Simulation summary

* Cu2AlGaSTe3 (space group P1): DFT-PBEsol (remark: doubtful) total (electronic + ionic) dielectric constant 13.5
* InGaPSb (space group Pmm2): HSE12s average volume per atom 27.0 Å³/atom